formula; system; functional; remark; overlayer-induced change in work function ΔW [eV]
bare Ir(111); ordered monolayer of the phosphonic acid C18H39O3P (R-PO(OH)2 → RPO3* + H2, R = octadecyl), 5.24 molecules per nm², 1 per cell; r2SCAN+rVV10 on rev-vdW-DF2 geometries; "this kind of calculation missed its lab check; such changes were mostly too negative"; -1.93
clean Rh(111) single-crystal surface; ordered monolayer of the alkyne C12H5F17 (R-C≡CH → RCC* + ½ H2, R = 1H,1H,2H,2H-perfluorodecyl), areal density 3.22 nm⁻², 2-molecule supercell; rev-vdW-DF2; "this kind of calculation missed its lab check; such changes were mostly too negative"; 0.06